Simulation summary

[r²SCAN] MgZn₄S₄Se in R3m, (0001) biaxial strain, ε = +3%: calculated band gap = 2.14 eV
[PET-MAD-S 1.6+D3(BJ) (machine-learned potential)] ordered CaI₁.₂₅Cl₀.₇₅ in Cm: formation energy = -2.36 eV per atom
[r²SCAN] LaGa₃Al in I4mm: volume = 20.7 Å³ per atom
[PBEsol+D3(BJ)] CdInAlSe₃Te in P1: electron effective mass = 0.14 electron masses
[GGA-PBEsol] Hf₂Ti₂CN in Cmmm: formation energy = -1.04 eV per atom
[SevenNet-0 (machine-learned potential)] LaIr₂B₂N in I4/mmm, +1.6% axial strain in the [001] direction: volume = 13.2 Å³ per atom
[LDA] ZrCo₂P₂ in P3̄m1, at a pressure of 3 GPa: volume = 13.3 Å³ per atom
[GGA-PBEsol] Sr₂NiO₃ in Immm: formation energy = -2.22 eV per atom
[SevenNet-l3i5 (machine-learned potential)] La₂Rh₄CoNiB₂ in I4/mmm: elastic constant C44 = 26.96 GPa, Poisson's ratio (Hill average) = 0.396, longitudinal speed of sound in a polycrystal = 4.610 km/s, transverse speed of sound in a polycrystal = 1.913 km/s, elastic Debye temperature = 260.6 K
[r²SCAN] Mg₂ZnC₃N₆ in C2/m: electron effective mass = 0.95 electron masses
[GGA-PBEsol] Fe₂CoZn in P4mm: lowest optical phonon at the zone centre (negative if imaginary) = 180.3 cm⁻¹
[MACE-MPA-0+D3(BJ) (machine-learned potential)] Zn₅S₂SeTe₂ in R3m, +0.5% axial strain in the [11̄00] direction (remark: without LO-TO splitting): highest zone-center phonon = 312 cm⁻¹
[r²SCAN] Mo₂IrNi in P4/mmm: density of states within about 0.2 eV of the Fermi level = 0.659 states/eV per atom, mean Fermi velocity = 4.417 10⁵ m/s, shear modulus (Hill average) = 138.5 GPa, Young's modulus (Hill average) = 358.8 GPa, elastic constant C11 = 390.2 GPa, elastic constant C12 = 257.0 GPa
[r²SCAN] LiAg₃HfSe₄ in P4̄3m: lowest optical phonon at the zone centre (negative if imaginary) = 30.03 cm⁻¹, mean electronic relative permittivity = 5.444, long-wavelength refractive index (mean over directions) = 2.333, birefringence (extraordinary less ordinary index) = 0.000
[r²SCAN+D3(BJ)-ATM] YGa in Cmcm: density of states within about 0.2 eV of the Fermi level = 0.740 states/eV per atom, mean Fermi velocity = 3.100 10⁵ m/s
[vdW-DF] Sc₃Ti₃Ru₂Al₄ in I4/mmm: density of states within about 0.4 eV of the Fermi level = 0.884 states/eV per atom
[LDA] WN₂ (tungsten dinitride) in Fd3̄m: calculated smallest direct gap = 0.732 eV
[HSE] CdPdNiIn in F4̄3m: density of states within about 0.2 eV of the Fermi level = 0.345 states/eV per atom, mean Fermi velocity = 10.55 10⁵ m/s, shear modulus (Hill average) = 30.63 GPa, Young's modulus (Hill average) = 84.97 GPa, elastic constant C11 = 137.9 GPa, elastic constant C12 = 119.0 GPa
[GGA-PBEsol] Sr₃OSe₂ in P3̄m1: formation energy = -2.19 eV per atom
[r²SCAN] ordered In₀.₇₅Al₀.₂₅N in P4̄3m, +2% (001) biaxial strain, out-of-plane dimension fixed: energy relative to the unstrained cell = 10.90 meV/atom, mean in-plane stress, positive in tension = 6.196 GPa
[r²SCAN] ScHf₂Cu₃ in P4/mmm: formation energy = -0.15 eV per atom
[LDA] Cd2SnSe4 in I-42m: volume = 27.2 Å³ per atom
[PET-OMAD-S+D3(BJ) (machine-learned potential)] Sr3Ti2ZrO9 in P-3m1, +2.4% biaxial strain in the (0001) plane: energy relative to the unstrained cell = 13.98 meV/atom, mean in-plane stress, positive in tension = 7.456 GPa
[EAM (force field)] Pd₃Au in I4/mmm, (100) biaxial strain, ε = -2.25%: volume = 15.1 Å³ per atom